amorphous In-Ga-Zn oxide (In:Ga:Zn = 10:1:1), In atom (bonded to 5 O at 2.06 to 2.13 Å), defect-free, quenched sample 1; r2SCAN with semicore states (remark: such values missed their lab check, which had only other elements; a learned potential made the glass); C_Q(¹¹⁵In): 292 MHz
amorphous InGaZnO4 of low density (5.53 g/cm³), In atom (neighbours O at 2.05, 2.07, 2.13, 2.13 and 2.17 Å; nearest metal Ga at 2.94 Å; 2.67 Å from the defect) at interstitial H (charge +1; as a hydroxyl; nearest metals In at 2.6 Å, In at 2.7 Å, Zn at 2.8 Å, Zn at 3.0 Å and In at 3.1 Å); HSE06 on r2SCAN geometries (remark: such values missed their lab check, which had only other elements; a learned potential made the glass); C_Q(¹¹⁵In): 233 MHz; electric field gradient asymmetry parameter: 0.31
a-InGaZnO (In:Ga:Zn = 3:1:1), In atom (bonded to 6 O at 2.12 to 2.40 Å), quenched structure 4, no defects; LAK on r2SCAN geometries (remark: such values missed their lab check, which had only other elements; a learned potential made the glass); C_Q(¹¹⁵In): 204 MHz
amorphous In-Zn oxide (In:Zn = 1:1), In atom (bonded to 5 O at 2.08 to 2.33 Å), defect-free, quenched sample 3; DFT (r2SCAN) (remark: such values missed their lab check, which had only other elements; a learned potential made the glass; the sign means little, as η is near 1); C_Q(¹¹⁵In): -285 MHz; electric field gradient asymmetry parameter: 0.97
a-InGaZnO (In:Ga:Zn = 4:1:1), In atom (bonded to 6 O; 3.62 Å from the defect) at an O vacancy holding two H (charge 0; as two H on metals; the missing O was bonded to 2 In, 1 Ga and 1 Zn; nearest metals Ga at 2.0 Å, In at 2.4 Å, Zn at 2.4 Å, In at 2.5 Å and In at 3.2 Å); LAK on r2SCAN geometries (remark: such values missed their lab check, which had only other elements; a learned potential made the glass); C_Q(¹¹⁵In): 63 MHz
amorphous oxide of In and Ga in the atomic ratio 1:1, In atom (bonded to 5 O; 3.34 Å from the defect) at interstitial H (charge -1; as H on metal; nearest metals Ga at 1.7 Å, In at 2.0 Å, Ga at 3.3 Å, In at 3.3 Å and In at 3.4 Å); DFT (r2SCAN) (remark: such values missed their lab check, which had only other elements; a learned potential made the glass; usually not the lowest form at this charge); C_Q(¹¹⁵In): -227 MHz; electric field gradient asymmetry parameter: 0.30
amorphous In-Ga-Zn oxide (In:Ga:Zn = 1:2:1), In atom (neighbours O at 2.13, 2.14, 2.18, 2.21, 2.21 and 2.46 Å; nearest metal Zn at 3.22 Å; 2.63 Å from the defect) at interstitial H (charge +1; as a hydroxyl; nearest metals Zn at 2.4 Å, In at 2.6 Å, In at 2.6 Å, Ga at 2.9 Å and Ga at 3.0 Å); LAK on r2SCAN geometries (remark: such values missed their lab check, which had only other elements; a learned potential made the glass); C_Q(¹¹⁵In): 147 MHz; electric field gradient asymmetry parameter: 0.41
amorphous oxide of In and Zn in the atomic ratio 5:1, In atom (bonded to 6 O at 2.04 to 2.42 Å), quenched structure 1, no defects; r2SCAN with semicore states (remark: such values missed their lab check, which had only other elements; a learned potential made the glass); C_Q(¹¹⁵In): 270 MHz
amorphous oxide of In and Zn in the atomic ratio 1:2, In atom (bonded to 5 O at 2.03 to 2.32 Å), quenched structure 1, no defects; r2SCAN with semicore states (remark: such values missed their lab check, which had only other elements; a learned potential made the glass; the sign means little, as η is near 1); C_Q(¹¹⁵In): -330 MHz
amorphous In-Ga-Zn oxide (In:Ga:Zn = 2:1:1), In atom (bonded to 6 O; 3.80 Å from the defect) at an O vacancy holding one H (charge +1; as H on metal; the missing O was bonded to 1 In and 2 Ga; nearest metals Ga at 1.8 Å, In at 2.0 Å, Ga at 2.7 Å, Zn at 3.2 Å and In at 3.3 Å); HSE06 on r2SCAN geometries (remark: such values missed their lab check, which had only other elements; a learned potential made the glass); C_Q(¹¹⁵In): -113 MHz
a-InGaZnO (In:Ga:Zn = 4:2:3), In atom (neighbours O at 2.01, 2.08, 2.23 and 2.31 Å; H at 1.84 Å; nearest metal Ga at 3.10 Å; 1.84 Å from the defect) at an O vacancy holding two H (charge +2; as one H on metal and a hydroxyl; the missing O was bonded to 3 In; nearest metals In at 2.0 Å, In at 2.2 Å, In at 2.2 Å, Ga at 3.0 Å and Zn at 3.1 Å); DFT (r2SCAN) (remark: such values missed their lab check, which had only other elements; a learned potential made the glass); C_Q(¹¹⁵In): 305 MHz; electric field gradient asymmetry parameter: 0.87
a-InGaZnO (In:Ga:Zn = 5:1:3), In atom (bonded to 6 O at 2.13 to 2.34 Å) (the lower in coupling of 2 such), quenched structure 2, no defects; DFT (r2SCAN) (remark: such values missed their lab check, which had only other elements; a learned potential made the glass); C_Q(¹¹⁵In): -126 MHz; electric field gradient asymmetry parameter: 0.64
a-InGaZnO (In:Ga:Zn = 3:1:2), In atom (bonded to 6 O; 3.98 Å from the defect) at interstitial H (charge -1; as a hydroxyl; nearest metals Ga at 2.4 Å, In at 2.6 Å, Zn at 2.7 Å, In at 2.7 Å and In at 2.9 Å); HSE06 on r2SCAN geometries (remark: such values missed their lab check, which had only other elements; a learned potential made the glass; metals trap two of the electrons, and in HSE06 such forms are almost never as stable as charge +1; includes a lasting rearrangement of the glass); C_Q(¹¹⁵In): -148 MHz
amorphous In-Ga-Zn oxide (In:Ga:Zn = 1:1:2), In atom (bonded to 6 O; 3.56 Å from the defect) at an O vacancy holding one H (charge -1; as H on metal; the missing O was bonded to 3 In and 1 Zn; nearest metals Zn at 1.9 Å, In at 2.2 Å, In at 2.6 Å, In at 3.1 Å and Zn at 3.7 Å); DFT (r2SCAN) (remark: such values missed their lab check, which had only other elements; a learned potential made the glass; metals trap two of the electrons, and in HSE06 such forms are almost never as stable as charge +1; includes a lasting rearrangement of the glass); C_Q(¹¹⁵In): 126 MHz; electric field gradient asymmetry parameter: 0.51
a-InGaZnO (In:Ga:Zn = 5:1:6), In atom (bonded to 5 O; 3.98 Å from the defect) at an O vacancy (charge +2; the missing O was bonded to 4 In; nearest metals In at 1.7 Å, In at 2.1 Å, In at 2.3 Å, In at 2.5 Å and Zn at 3.2 Å); LAK on r2SCAN geometries (remark: such values missed their lab check, which had only other elements; a learned potential made the glass; includes a lasting rearrangement of the glass); C_Q(¹¹⁵In): -225 MHz
non-crystalline In<sub>2</sub>O<sub>3</sub>, In atom (bonded to 5 O; 2.62 Å from the defect) at interstitial H (charge -1; as a hydroxyl; nearest metals In at 2.5 Å, In at 2.5 Å, In at 2.6 Å, In at 2.8 Å and In at 2.8 Å); HSE06 on r2SCAN geometries (remark: such values missed their lab check, which had only other elements; a learned potential made the glass; it may ionize in a larger cell; metals trap two of the electrons, and in HSE06 such forms are almost never as stable as charge +1; includes a lasting rearrangement of the glass); C_Q(¹¹⁵In): -234 MHz